Simulation summary

According to r2SCAN meta-GGA, N8Ta5Ti5 (space group P63/mmc) has a theoretical band gap of 0.00 eV. According to r2SCAN meta-GGA, HfO6Tc2 (space group C2/m) has a theoretical band gap of 1.43 eV.